{"compound": "antiperovskite Ti3AlN(100)/tetragonal AlInAs2(001) [zincblende (100)] interface", "method": "r²SCAN+rVV10 with HSE06 band edges", "remark": "this method failed a lab check: a barrier's change between two metals on one substrate", "Ec − EF at the interface [eV]": 0.842, "EF − Ev at the interface [eV]": 0.556}
{"compound": "tetragonal HfSiS(001)/chalcopyrite ZnSnSb2(110) interface", "method": "r²SCAN+rVV10 with HSE06 band edges", "remark": "this method failed a lab check: a barrier's change between two metals on one substrate", "Ec − EF at the interface [eV]": 0.337, "EF − Ev at the interface [eV]": 0.0252}
{"compound": "hexagonal MnBi(10-10)/cubic RbI(110) interface", "method": "r²SCAN+rVV10 with HSE06 band edges", "remark": "this method failed a lab check: a barrier's change between two metals on one substrate", "Ec − EF at the interface [eV]": 1.46, "EF − Ev at the interface [eV]": 3.15}
{"compound": "tetragonal MoO2(101)/half-Heusler HoNiSb(110) interface", "method": "r²SCAN+rVV10 with HSE06 band edges", "remark": "this method failed a lab check: a barrier's change between two metals on one substrate; 4f levels left out", "Ec − EF at the interface [eV]": 0.309, "EF − Ev at the interface [eV]": 0.105}
{"compound": "cubic TiN(100)/palmierite-type Ba3V2O8(0001) interface", "method": "r²SCAN+rVV10 with HSE06 band edges", "remark": "this method failed a lab check: a barrier's change between two metals on one substrate", "Ec − EF at the interface [eV]": 0.414, "EF − Ev at the interface [eV]": 4.93}
{"compound": "Fd-3m Fe3O4(100) on I-42d MgGeAs2(001)", "method": "r²SCAN+rVV10 with HSE06 band edges", "remark": "this method failed a lab check: a barrier's change between two metals on one substrate", "Ec − EF at the interface [eV]": 0.904, "EF − Ev at the interface [eV]": 0.609}
{"compound": "bixbyite-type Sc2O3(110)/Bi(0001) interface", "method": "r²SCAN+rVV10 with HSE06 band edges", "Ec − EF at the interface [eV]": 2.89}
{"compound": "tetragonal TiAl(001)/rhombohedral InSe(0001) interface, fit 2", "method": "r²SCAN+rVV10 with HSE06 band edges", "remark": "this method failed a lab check: a barrier's change between two metals on one substrate", "Ec − EF at the interface [eV]": 0.580, "EF − Ev at the interface [eV]": 0.544}